First-principles data

Compound & Space group & Case & Functional & Remark & Result \\
\hline
FeO$_{6}$Sb$_{2}$ & P$\bar{3}$1m & P$\bar{3}$1m-type order, 33% pairs of dissimilar atoms & MACE-MPA-0 (machine-learned potential) & - & energy relative to the P-31m order with 67% unlike pairs 88.91 meV/atom \\
GaN$_{8}$Sc$_{7}$ & R$\bar{3}$m & - & SevenNet-0 (machine-learned potential) & without LO-TO splitting & top optical phonon 662 cm⁻¹ \\
Au$_{3}$Mn$_{2}$Pt$_{3}$ & Pmmm & - & HSE06 & - & net moment 1.19 μB per atom \\
In$_{2}$O$_{6}$SbSc & R3 & - & r²SCAN & - & mean electron mass 0.65 electron masses \\
Co$_{4}$Fe$_{2}$Pd$_{3}$ & C2/m & - & r²SCAN & - & density of states within about 0.2 eV of the Fermi level 0.630 states/eV per atom; spin polarisation near the Fermi level -60.71 %; largest spin moment on one atom 3.181 μB \\
TiAg2Al & Fm-3m & on the lattice of TiCu2Al & HSE06 & - & bulk modulus 288 GPa \\
VRh & P4/mmm & +1% uniaxial strain along [100] & r2SCAN+SOC & - & density of states within about 0.2 eV of the Fermi level 1.054 states/eV per atom; mean Fermi velocity 4.443 10⁵ m/s; energy relative to the unstrained cell 1.326 meV/atom; uniaxial stress, positive in tension 3.170 GPa \\
NbSeTa & P4mm & P4mm-type order, 27% pairs of dissimilar atoms & r2SCAN+D3(BJ) & - & lattice constant a 3.374 Å; lattice constant c 9.856 Å; density 10.45 g/cm³; mean distance to the nearest neighbour 2.713 Å \\
Pb4Sn3S7 & Imm2 & - & SCAN & doubtful: it includes the strain energy of another functional's geometry & energy of formation -0.49 eV per atom \\
AsNdPRu$_{2}$ & I4mm & - & r²SCAN & - & density of states within about 0.2 eV of the Fermi level 0.774 states/eV per atom; spin polarisation near the Fermi level 40.04 %; largest spin moment on one atom 2.890 μB \\
double perovskite AlO$_{6}$Sr$_{2}$Ta & - & uniaxial [110] strain of +2% & WC & - & theoretical band gap 3.52 eV \\
Sc6WO12 & R-3 & -1% uniaxial strain along [1-100] & SCAN0 & - & theoretical smallest direct gap 5.883 eV \\
Cd$_{4}$S$_{3}$Sn$_{2}$Te$_{3}$ & P3m1 & - & PET-OMAD-S (machine-learned potential) & - & bulk modulus 59 GPa \\
AlCo$_{8}$ & I4/mmm & - & PBEsol & - & volume 10.6 Å³ per atom \\
Ga$_{2}$Ru$_{3}$Ta$_{3}$ & R3m & - & r²SCAN & - & volume 15.2 Å³ per atom \\
Co4Fe & R-3m & - & MACE-MPA-0 (machine-learned potential) & - & bulk modulus 158 GPa \\
Al$_{8}$C$_{2}$OS$_{7}$ & Cm & (010) biaxial strain, ε = +0.75% & HSE06 & - & volume 18.8 Å³ per atom \\
La$_{4}$N$_{5}$Zr & I4/m & - & PET-OMAD-S (machine-learned potential) & without LO-TO splitting & top optical phonon 476 cm⁻¹ \\
NbIr2Al5 & I4/mmm & on the lattice of NbNi2Al5 & PBEsol & - & elastic constant C33 323.7 GPa; elastic constant C44 141.3 GPa; Poisson's ratio (Hill average) 0.258; longitudinal speed of sound in a polycrystal 6.591 km/s; transverse speed of sound in a polycrystal 3.762 km/s; elastic Debye temperature 519.7 K \\
MgO$_{2}$Zn & Cm & (001) biaxial strain, ε = +1.6% & rigid-ion Morse (force field) & - & volume 12.0 Å³ per atom \\
MoAg & R-3m & - & PBEsol & - & energy of formation 0.48 eV per atom \\
Cu$_{2}$P$_{4}$SiSn & Aem2 & - & N12 & doubtful: it includes the strain energy of another functional's geometry & energy relative to the I-4 order 22.94 meV/atom \\
In2BiSe & Fd-3m & - & rev-vdW-DF2 & doubtful: it includes the strain energy of another functional's geometry & energy relative to the C2/m order 36.23 meV/atom \\
Br$_{4}$Cl$_{2}$CsLiTe & C2 & - & vdW-DF-cx & doubtful & hole mass (harmonic mean over directions) 5.511 m_e \\
Ag$_{9}$Cu$_{3}$Sn$_{4}$ & Pm & - & PBEsol & - & volume 17.1 Å³ per atom \\
C$_{8}$H$_{14}$O$_{4}$ & P1 & under an applied pressure of 0.5 GPa & rVV10 & doubtful & mean electron mass 5.75 electron masses \\
Pb2STe & P4/mmm & - & r²SCAN & - & volume 30.9 Å³ per atom \\
Ag$_{3}$HfNaS$_{4}$ & P$\bar{4}$3m & - & SOGGA11 & - & hole mass (harmonic mean over directions) 0.985 m_e; shear modulus (Hill average) 14.44 GPa; Young's modulus (Hill average) 36.50 GPa; elastic constant C11 51.80 GPa; elastic constant C12 12.78 GPa \\
La$_{2}$LiMgRu$_{2}$Si$_{4}$ & C222 & (001) biaxial strain, ε = +3% & vdW-DF2 & - & density of states within about 0.2 eV of the Fermi level 0.868 states/eV per atom; energy relative to the unstrained cell 13.42 meV/atom; mean in-plane stress, positive in tension 3.386 GPa \\
Ag$_{2}$As$_{4}$Sr$_{3}$Zn$_{2}$ & P$\bar{3}$m1 & - & PET-MAD-S 1.6 (machine-learned potential) & - & elastic constant C44 26.06 GPa; Poisson's ratio (Hill average) 0.256; longitudinal speed of sound in a polycrystal 4.124 km/s; transverse speed of sound in a polycrystal 2.361 km/s; elastic Debye temperature 270.7 K \\
Ca$_{2}$ClFeO$_{3}$ & P4/nmm & (001) biaxial strain, ε = -2% & r²SCAN & - & net moment 0.67 μB per atom \\
CoNRhSr$_{2}$ & P4/mmm & - & HSE06 & doubtful: it includes the strain energy of another functional's geometry & energy of formation -0.34 eV per atom \\